Computed values

formula  case  method  remark  result
clean α-Al₂O₃(0001)  ligand transfer O* + COCl2 → O-COCl* + Cl*, which hands Cl to a top Al atom (originally bonded to 3 O), 1.37 nm² cell  rev-vdW-DF2//r²SCAN+rVV10  not checked against measurements  initial-state adsorption energy E_ads (negative values indicate binding) -0.85 eV; reaction energy from the separated reactants to the product -2.31 eV; reaction energy from the separated reactants to the product, at the best site found -2.38 eV
ZnO  oxygen-site selenium (Se_O), charge +2, atom: Se with 1 O at 1.94 Å and 4 Zn at 2.39 to 2.61 Å, part of the defect  PBEsol ΔSCF on r²SCAN geometries  such values missed their lab check, which had only other elements; less sure, as charge may have moved towards the hole  ΔEB(Se 3d) relative to Se_O (q = 0) 2.14 eV
gaseous MgCl(OtBu)  name: (tert-butoxo)chloromagnesium  binary-encounter-Bethe (BEB) theory on Hartree-Fock orbitals with an ωB97M-V threshold  not checked against measurements  total electron-impact ionization cross section at 70 eV 18.0 Å²; total electron-impact ionization cross section at 100 eV 17.5 Å²; total electron-impact ionization cross section at 200 eV 13.8 Å²; total electron-impact ionization cross section at 500 eV 8.05 Å²; total electron-impact ionization cross section at 1000 eV 4.87 Å²
one Cu atom on substrate-free monolayer 1H-MoS₂ with one vacant Mo site  where it lands  r²SCAN+rVV10  this method missed its lab check  out-of-plane distance from the centre plane of the sheet 0.52 Å
clean Ru(0001)  reaction [C6H15O3Si]* + Ru(dmbd)(CO)3 → [C6H15O3Si]Ru(dmbd)(CO)2* + CO (Ru(dmbd)(CO)3 = tricarbonyl(2,3-dimethylbutadiene)ruthenium) at a full inhibitor layer of trimethoxy(propyl)silane (bound by Si(nPr)(OMe)3 → SiC6H15O3* + ½ H2; 1.9 per nm²), 1.57 nm² cell  r²SCAN+rVV10  -  Bader partial charge on the reacting O atom in the transition-state structure -1.39 e; Bader partial charge on the reacting Ru atom in the transition-state structure 0.81 e; Bader partial charge on the reacting C atom in the transition-state structure 1.14 e
Ag-doped Σ5 (310)[001] symmetric tilt grain boundary in fcc Cu  substituting for Cu, 4.95 solute atoms per nm²  LAK + Landauer transport  the same calculation in r2SCAN missed its lab check on pure metals' clean boundaries  increase in resistance-area product over the clean boundary 0.041 fΩ m²; Sharvin-corrected specific resistance 0.198 fΩ m²; mean reflection coefficient for electrons 18.4 %; area-normalized Landauer conductance 0.9313 ×10¹⁵ S/m²
Ge–Ge oxidation in GeH(GeH₃)₂–GeH₃ (Ge cluster model) by CH3CO3H(aq)  3 further explicit waters, etchant at 1 mol/L, one-step oxidation  ωB97M-V/SMD//B3LYP-D4  this method missed its lab check; the change with temperature is unreliable; B3LYP-D4 and ωB97M-V disagree, so the saddle may be misplaced; probably too high, as this functional overestimates saddles with a long O-O bond; ωB97M-V's barriers for Ge and SiGe are far above those from measured etch rates  free energy of activation ΔG_act (80 °C, max. rise from reactants or any prior minimum) 158.2 kJ/mol; log10 of the pseudo-first-order Eyring rate constant per bond in s⁻¹ at 80 °C and 1 mol/L etchant -10.5
amorphous In-Ga-Zn oxide (In:Ga:Zn = 3:1:2)  O atom (bonded to 1 In and 3 Zn; 3.39 Å from the defect) at interstitial H (charge +1; as a hydroxyl; nearest metals In at 2.5 Å, Zn at 2.5 Å, Zn at 2.5 Å, Ga at 2.7 Å and Ga at 3.0 Å)  r2SCAN meta-GGA  such values missed their lab check; a learned potential made the glass  nuclear quadrupole coupling constant C_Q of ¹⁷O 2.61 MHz; η (EFG) 0.50
Ni(cyclo[CCHCHCHCH]) adsorbed on Ni/Si-terminated NiSi(111)  -  RPBE//rev-vdW-DF2  the same calculation in rev-vdW-DF2 missed its lab check  formation energy relative to Ni(s), CH₄(g) and H₂(g) 5.86 eV
the gas-phase reaction Cu(hfac)(NMe3) → Cu(hfac) + NMe3  hfac: hexafluoroacetylacetonato  a collision-limit estimate on r²SCAN-D4//PBE0-D3(BJ)  not checked against measurements  upper-bound log10 k(p→∞) at 200 °C, with k in s⁻¹ 0.8; upper-bound log10 k(p→∞) at 300 °C, with k in s⁻¹ 4.0; upper-bound log10 k(p→∞) at 400 °C, with k in s⁻¹ 6.1
gas-phase reaction Mo(CH2CHCH2)Cp(CO)2 → Mo(CH2CHCH2)Cp(CO) + CO  -  optB88-vdW//PBE0-D3(BJ)  the same calculation in ωB97M-V missed its lab check; a ground state's spin is unsure  molar reaction enthalpy at 298 K 220.9 kJ/mol
TiN(111), with a full layer of NH in the places of the next N  reaction N-H* + MoO2Cl2 → N-MoO2Cl* + HCl (first ligand exchange), 0.93 nm² cell  r²SCAN+rVV10  not checked against measurements; the path was followed in a higher electronic state  binding energy before reaction (negative if bound) -1.14 eV
amorphous InGaZnO₄  O atom (bonded to 3 In and 1 Ga; 2.95 Å from the defect) at an O vacancy (charge 0; the missing O was bonded to 1 In and 3 Ga; nearest metals Ga at 1.8 Å, Ga at 2.3 Å, Ga at 2.3 Å, In at 2.4 Å and Ga at 3.6 Å)  r2SCAN meta-GGA  not checked against measurements; a learned potential made the glass; it may ionize in a larger cell; with the core hole its sign may differ  initial-state ΔBE(O 1s) vs. the O mean in the defect-free film 0.43 eV; O 1s binding energy shift in the initial-state approximation, relative to the same atom without the defect 0.34 eV
gas-phase reaction [Mo(OH)4]2 → 2 Mo(OH)4  -  a collision-limit estimate on r²SCAN-D4//PBE0-D3(BJ)  not checked against measurements; a ground state's spin is unsure  upper-bound log10 k(p→∞) at 200 °C, with k in s⁻¹ 1.2; upper-bound log10 k(p→∞) at 300 °C, with k in s⁻¹ 4.6; upper-bound log10 k(p→∞) at 400 °C, with k in s⁻¹ 7.0
the gas-phase dissociative electron attachment e⁻ + MoF5(SMe) → MoF5 + SMe⁻  -  ωB97M-V//ωB97X-D3(BJ)  not checked against measurements; far from the other functionals  thermochemical onset at 0 K -0.72 eV
Al/Nb co-substituted Pca2₁ HfO₂ (Al on 6.25% of cation sites, Nb on 6.25% of cation sites)  (001) film at 0% biaxial strain, one quasi-random Hf28Al2Nb2O64 cell  r²SCAN+rVV10  -  volumetric mass density 9.931 g/cm3; effective polar optical phonon frequency 306 cm^-1
saddle-point configuration for an inward H hop at the Si-terminated PtSi(011) surface  axes b < a < c, 1.3 H atoms/nm², between its most stable site up to 2.37 Å deep and that 2.37 to 4.73 Å deep  rev-vdW-DF2  -  vertical position of H above the clean surface's outermost atoms -4.42 Å; shortest H–Pt distance 1.75 Å; shortest H–Si distance 1.76 Å; Bader effective charge of H -0.25 e
transition state of the gas-phase reaction HfCpCl3 + SiH(OSiH3)3 → HfHCl3 + Si(OSiH3)3(cyclo[CHCHCHCHCH])  singlet path; second reactant: a molecular model of a hydride; surface modeled: silica  ωB97X-D3(BJ)  another of the model's groups binds in the highest saddle, which may lie too low  Mayer bond order for the additional inter-reactant C-Si bond 0.18; Σq_Hirshfeld (atoms of reactant 1) -0.05 e
gas-phase dissociative ionization e⁻ + BMe2(NMe2) → BMe(NMe2) + CH3⁺ + 2 e⁻  -  r²SCAN-D4//ωB97X-D3(BJ)  not checked against measurements  thermochemical onset at 0 K 14.12 eV
the gas-phase ligand exchange Rh(Me-amd)(CO)2 + BH3 → RhH(CO)2 + BH2N(C(CH3)(NCH3))(CH3)  Me-amd: N,N'-dimethylacetamidinate  ωB97X-D3(BJ)  -  length of the reacting Rh–N bond in the first reactant 2.07 Å; MBO(Rh–N) for the reacting bond in the first reactant 0.93; Hirshfeld charge q_Rh in reactant 1 0.22 e; second reactant's reacting B–H bond length 1.20 Å; Mayer's bond order for the reacting boron-hydrogen bond in the second-listed reactant 0.98; Hirshfeld charge of the boron atom in the second reactant 0.18 e
8-formula-unit anatase TiO₂ supercell with 2 Ge substituted for Ti  one quasi-random cell, stress-free, space group C2/m, the ideal anatase cell's axes a ≤ b, single domain at 0 K and fixed strain  DFT (PBEsol)  the same calculation in r2SCAN+rVV10 missed its lab check  effective dielectric constant along the b axis over a ±1 MV/cm field range 37.6; electric-field-induced polarisation in the b direction under 1 MV/cm 3.24 μC cm⁻²; b-axis energy storage density (ESD) at 1 MV/cm 1.62 J/cm³
Ti at the coincidence interface of Mo(110) with bcc Ta(110)  substituting on the most open Mo site, one solute atom per 0.63 nm², matched at 9:8 surface cells, rotated by 19.5°, Ta strained by 1.1% and 1.1%  r2SCAN meta-GGA  not checked against measurements; an idealized interface, with no sites tried inside the Ta; an atom of the conductor has entered the other material  impurity segregation energy with respect to the substitutional position in bulk Mo (negative = attractive) 0.87 eV
tetragonal rutile SnO₂  tin-site silicon (Si_Sn), in its lowest form at each charge  DD-r²SCAN  not checked against measurements  relaxation volume in charge state 0 -13.6 Å^3; dE_f/dε for biaxial strain in the (001) plane, tension positive, q = 0 181 meV/%; strain coefficient of the formation energy for uniaxial stress along [100], tension positive, charge state q = 0 36 meV/%
free-standing ZrO₂ slab (parent phase: monoclinic P21/c, orientation: (111), cation layers: 5)  with 2 H2O taken up on each face per 49 Å² cell  r²SCAN+rVV10  not checked against measurements  mean d(M–OH) for surface OH bonded to 1 cation 2.10 Å; average Bader charge of surface OH bonded to 1 cation -0.68 e; mean cation–OH bond distance for 2-fold coordinated OH at the surface 2.14 Å; mean net Bader charge of OH bridging 2 cations at the surface -0.68 e; mean d(M–H₂O) for surface H₂O bonded to 1 cation 2.23 Å; average Bader charge of surface H₂O bonded to 1 cation 0.00 e